Simulation summary

LiBaN [P42/mmc], (100) surface by r2SCAN meta-GGA → work function φ 1.64 eV